a free-standing (010) film of 10 cation layers cut from θ (C2/m) Al2O3, indexed on a 11.8 × 2.9 × 5.6 Å cell, bare
functional: r²SCAN+rVV10
remark: not checked against measurements
cation sublattice layer spacing L1–L2 (L1 at the surface, both faces averaged): 1.454 angstrom
cation sublattice layer spacing L2–L3 (L1 at the surface, both faces averaged): 1.452 angstrom
cation sublattice layer spacing L3–L4 (L1 at the surface, both faces averaged): 1.460 angstrom
cation sublattice layer spacing L4–L5 (L1 at the surface, both faces averaged): 1.450 angstrom
cation sublattice layer spacing L5–L6 (L1 at the surface, both faces averaged): 1.455 angstrom

gaseous Ir(EtCp)(CO), name: carbonyl(ethylcyclopentadienyl)iridium
functional: PBE0-D3(BJ)//ωB97X-D3(BJ)
remark: not checked against measurements
negative-ion vertical detachment energy: 1.72 eV

Al(CH3)ClI on Al-terminated Al3Ta(110)
functional: rev-vdW-DF2
adsorption-induced change in zero-point energy: 0 eV
net atoms-in-molecules (AIM) charge of the adsorbate: -0.85 e
ΔΦ_ads at an area of 1.4 nm² per adsorbate: 0.34 eV
highest harmonic vibrational frequency of the adsorbate: 3002 cm⁻¹

single Nb atom on unsupported 1H-phase WS2 monolayer with one W atom removed
functional: HSE06+rVV10 on r²SCAN+rVV10 geometries
remark: the same calculation in r2SCAN+rVV10 missed its lab check
E_bind at the most favourable binding site, free-atom reference, positive when bound: 15.00 eV
relative energy of the deepest site (zero: adatom on pristine sheet): -12.90 eV

IrF6 on Al/Ir-terminated IrAl(110)
functional: rev-vdW-DF2
remark: this method missed its lab check; the surface itself rearranges; some starts fell apart, so it may be short-lived
energy of adsorption (negative = exothermic): -4.20 eV
formation energy w.r.t. Ir(s) + HF(g) + H2(g): 1.79 eV

amorphous InGaZnO4 (cooled at 3 K/ps), O atom (bonded to 2 In and 1 Ga; 3.42 Å from the defect) at an O vacancy (charge 0; the missing O was bonded to 1 In and 2 Ga; nearest metals Ga at 1.7 Å, In at 1.9 Å, Ga at 2.4 Å, In at 3.3 Å and Ga at 3.4 Å)
functional: r2SCAN
remark: not checked against measurements; a learned potential made the glass; with the core hole its sign may differ
initial-state O 1s binding energy relative to the average for oxygen in the defect-free film: -0.31 eV
initial-state ΔBE(O 1s) vs. the same atom without the defect: 0.00 eV

4H-carborundum, Ag replacing Si, 4H polytype, hexagonal (h) Si site, neutral, 3 unpaired electrons
functional: PBEsol (partly with r²SCAN force constants) + T-matrix
remark: not checked against measurements; leaves out scattering by the defect's spin or reorientation; from a small supercell, whose images affect the defect strongly
resonance frequency for phonon scattering: 3.6 THz

alpha-quartz silicon dioxide, Br replacing O, net spin 0 μB at charge +1 and 1 μB at charge 0
functional: DD-r²SCAN
remark: one vibration describes it poorly; such values missed their lab check
Huang–Rhys factor in charge state +1, starting from the geometry of charge state 0: 62
energy of the effective phonon mode at charge +1, 1D configuration coordinate for the +1/0 transition: 51 meV
energy of the effective phonon mode at charge 0, 1D configuration coordinate for the +1/0 transition: 50 meV
PL FWHM (0 K, hole capture, initial charge 0): 0.71 eV

initially bare Al(111), after adsorbing 10.9 I per nm², 0.83 nm² cell
functional: r²SCAN+rVV10
remark: a rebuilt layer, which a real surface needn't reach; from a provisional projection
baseline mean ICOHP per surviving Al–Al back bond, prior to modification, surface Al that goes on to bond 1 added I: -1.85 eV
mean ICOHP of the intact Al–Al back bonds after modification, for surface Al bonded to 1 added I: -2.10 eV

amorphous HfO2 with 6.7 OH per nm², tetrakis(ethylmethylamido)hafnium adsorbed on a full inhibitor layer of butylphosphonic acid (bound by BuPO3H2 + OH* → PC4H10O3* + H2O; 3.3 per nm²), less one molecule per cell,, 1.19 nm² cell
functional: ωB97M-V//r²SCAN+rVV10
remark: not checked against measurements; one patch of a glass that a learned potential made
energy of molecular adsorption, with negative values meaning bound: -1.43 eV

rearranged OH-bearing amorphous Ta2O5 surface at an adsorbed HF coverage of 6.3 nm⁻², removal of one surface atom as TaF5(g), 1.27 nm² cell
functional: RPBE//r²SCAN+rVV10
remark: not checked against measurements; a rebuilt layer, which a real surface needn't reach; an upper bound; one patch of a glass that a learned potential made
lowest-energy removal cost among the sites examined, any ligands taken off the surface: 3.78 eV

gas-phase reaction BCl2(dmae) → BCl2 + dmae, dmae: 2-dimethylaminoethoxo
functional: CCSD(T)//PBE0-D3(BJ)
remark: not checked against measurements
bond dissociation energy at 298 K (as an enthalpy): 633.9 kJ mol⁻¹

the gas-phase reaction Ru(EtCp)(dmpd) + Si(OH)(NH2)3 → Ru(OSi(NH2)3)(EtCp) + Hdmpd, second reactant: a molecular model of a silanol on nitride; surface modeled: silicon nitride; Hdmpd: 2,4-dimethyl-1,3-pentadiene, dmpd: 2,4-dimethylpentadienyl
functional: PBE0-D3(BJ)//ωB97X-D3(BJ)
remark: not checked against measurements; the new group bends back onto the metal, which a surface may not allow
enthalpy of reaction at 298 K: 122.0 kJ mol⁻¹

H-covered Si(001)-2×1, strained by −3.0% in its plane, reaction BH3(g) + H* → BH2* + H2(g) (exchange with a surface group; the two bonds swap partners) at a surface Si atom, 2.22 nm² cell
functional: ωB97M-V//r²SCAN+rVV10
remark: not checked against measurements; other bonds change too
reaction energy ΔE, separated reactants → separated products: 0.10 eV

Cu (Fm-3m), W migration by the vacancy mechanism, path: the lowest for long-range travel, on Cu's site, paired with a vacancy of Cu
functional: r2SCAN
remark: a rival form or path lies close; the same calculation in PBEsol missed its lab check
activation volume for migration (positive when the barrier increases with pressure): -1.2 Å³
strain derivative of the migration barrier for biaxial strain in the (111) plane (tensile positive), minimum over orientations: -13 meV/%
strain derivative of the migration barrier for biaxial strain in the (111) plane (tensile positive), maximum over orientations: 44 meV/%
min. dE_m/dε over orientations (uniaxial stress ∥ [100], tensile ε > 0): -81 meV/%
largest (most positive) strain coefficient of the migration energy among orientations, under uniaxial tension along [100]: 44 meV/%

a single W adatom on one layer of pseudomorphic Rh on Ru(0001)
functional: r²SCAN+rVV10
remark: not checked against measurements; the added element's arrangement is assumed
ΔE_hop, easy direction: 0.580 eV

F⁻ attack on a GeCl2(OH)-OGeH3 cluster representing GeO2 with Ge–O bond rupture in aqueous medium, 3 further explicit waters, etchant at 1 mol/L, associative path
functional: r²SCAN-D4/SMD//B3LYP-D4
remark: this method missed its lab check
Gibbs free energy of activation ΔG‡ at 25 °C for the greatest climb from the reactants or any previously reached minimum: 25.2 kJ mol⁻¹
common logarithm of the transition-state theory (TST) rate per bond per second in 1 molar etchant at 25 °C: 8.4

amorphous In-Zn oxide (In:Zn = 1:3), In atom (bonded to 6 O; 3.66 Å from the defect) at an O vacancy (charge +2; the missing O was bonded to 4 Zn; nearest metals Zn at 2.4 Å, Zn at 2.5 Å, Zn at 2.6 Å, Zn at 2.6 Å and Zn at 3.3 Å)
functional: r2SCAN
remark: such values missed their lab check, which had only other elements; a learned potential made the glass; includes a lasting rearrangement of the glass
¹¹⁵In quadrupolar coupling constant C_Q: -228 MHz
electric field gradient asymmetry parameter: 0.57

cubic rhodium aluminide (Pm-3m), freestanding 1.2-nm-diameter nanowire oriented along the [110] direction, 36 atoms per repeat, as Al18Rh18, 300 K, current along the wire
functional: RPBE on rescaled r²SCAN geometries
remark: not checked against measurements; a slightly lower magnetic state may exist
ballistic conductance G_b: 10.3 G₀
ballistic conductance per unit cross-sectional area: 0.689 ×10¹⁵ S/m²
Sharvin conductance per unit area relative to the bulk value: 1.64
σ/σ_bulk (same constant τ): 0.958

a Si dangling bond (backed by three N) near the interface of Si3N4 on the polar faces of Al0.25Ga0.75N, 1.0 Å into the amorphous Si3N4 from interface 2, the N face, (000-1), of Al0.25Ga0.75N against Si3N4
functional: TASK
remark: one site in one model; the same calculation in HSE06 missed its lab check
disproportionation energy U_eff for 2 D^q → D^(q+1) + D^(q−1), q = 0: 0.47 eV

amorphous Ga-Zn-O with Ga:Zn = 1:1, O atom (neighbours Ga at 1.85 Å (which has 4 O), Ga at 1.87 Å (3 O), Zn at 1.95 Å (4 O); 1.81 Å from the defect) at an O vacancy holding one H (charge -1; as H on metal; the missing O was bonded to 2 Ga and 1 Zn; nearest metals Ga at 1.9 Å, Zn at 1.9 Å, Ga at 2.4 Å, Zn at 3.2 Å and Ga at 3.3 Å)
functional: LAK ΔSCF on r²SCAN geometries
remark: not checked against measurements; a learned potential made the glass; metals trap two of the electrons, and in HSE06 such forms are almost never as stable as charge +1; without the cell's charged background, about 0.2 eV higher per unit of positive charge
O 1s binding energy relative to the average for oxygen in the defect-free film: -0.36 eV

tetragonal titanium monoaluminide (P4/mmm), random distribution of aluminum vacancies, 5.9 per 100 lattice sites, or 12% of the Al sites
functional: PBEsol
N(E_F): 0.98 states/(eV atom)

surface reaction H2O(ads) + Cl(ads) → HCl(ads) + OH(ads) on Mo(111)
functional: r²SCAN+rVV10//rev-vdW-DF2
remark: the same calculation in rev-vdW-DF2 missed its lab check; freeing the products takes more than this barrier; a lower minimum lies just before the saddle; only an estimate, as no saddle converged; a reactant or product has no intact minimum
barrier height from the separately adsorbed reactants: 1.64 eV

cubic aluminium arsenide, vacant As site neighboring C replacing As, in its lowest form at each charge
functional: DD-r²SCAN
remark: not checked against measurements
(2+/0) CTL above the VBM: 0.66 eV
pressure coefficient of the (+2/0) transition level relative to the valence band maximum: -84 meV/GPa
rate of change with pressure of E_C − E_T for the (+2/0) level: 66 meV/GPa

the gas-phase dissociation ScHCl2⁺ (rearranged) → ScCl2 + H⁺
functional: ωB97M-V//ωB97X-D3(BJ)
remark: not checked against measurements; unsure, as CCSD(T) disagrees
D(0 K): 7.30 eV

the gas-phase dissociative electron attachment e⁻ + Ta(OH)4 → Ta(OH)3 + OH⁻
functional: CCSD(T)//ωB97X-D3(BJ)
remark: not checked against measurements
0 K thermochemical threshold energy: 2.55 eV

bare wurtzite ZnO(10-10), ordered monolayer of the phosphonic acid C8H19O3P (R-PO(OH)2 → RPO3H* + H*, R = octyl, H* on a surface anion)
functional: optB88-vdW on rev-vdW-DF2 geometries
remark: not checked against measurements; a small difference, which magnifies errors; at one density or more, a proton has passed between the heads, so the equation gives their average form
grafting energy per additional molecule between grafting densities of 2.98 and 3.98 nm⁻² (negative = favourable): -3.0 eV

8-formula-unit anatase TiO2 cell containing 1 La_Ti and 1 F_O, lowest arrangement found, stress-free, space group P1, the ideal anatase cell's axes a ≤ b
functional: PBEsol
remark: not checked against measurements; functionals give different space groups; the cell is polar, so this may be a frozen ferroelectric's response; includes local shifts around the defects
polarization estimated from nominal ionic charges: 6.9 μC/cm2

wurtzite GaN with Ca on 33.3% of the cation sites and Ta on 16.7% of the cation sites, stress-free, one quasi-random Ga24Ca16Ta8N48 cell, single domain
functional: HSE06
remark: the same calculation in r2SCAN+rVV10 missed its lab check; functionals disagree widely
d33,f of a substrate-clamped film along the c axis: -1.77 pm/V

hexagonal molybdenum monocarbide (P-6m2), migration of the H interstitial, at the highest saddle for diffusion in three dimensions, H next to 1 C, host C displaced off the lattice sites
functional: r2SCAN
remark: rough, from a coarse k-mesh
V_rel: 3.4 Å³

fluorite calcium difluoride, interstitial N atom
functional: r2SCAN
Q_Bader(N), q = +2: 0.58 e
Q_Bader(N), q = +1: 0.25 e
Q_Bader(N), q = 0: -0.39 e
Q_Bader(N), q = -1: -0.77 e
Q_Bader(N), q = -2: -1.40 e

monoclinic ZrO2 (P21/c), Si on Zr's site next to interstitial H, charge -1, C1 symmetry
functional: PBEsol at r²SCAN's lattice
Si–H bond length at the defect: 1.427 angstrom